{"formula": "NaLaTi2O6", "sg": "Fm-3m", "xc": "r2SCAN", "mean atomic volume [Å³/atom]": 11.6}
{"formula": "Y2Fe5Ni5", "sg": "Amm2, No. 38", "xc": "MACE-MPA-0 (machine-learned potential)", "mean atomic volume [Å³/atom]": 14.3}
{"formula": "Pb3ZrTi2O9", "sg": "Pmm2", "xc": "SevenNet-l3i5 (machine-learned potential)", "remark": "doubtful: it relaxed to a cell whose proportions differ from the given one's by over 8%", "mean atomic volume [Å³/atom]": 14.5}
{"formula": "HfS2", "sg": "P63/mmc, No. 194", "xc": "PBE+D3(BJ)", "mean atomic volume [Å³/atom]": 21.4}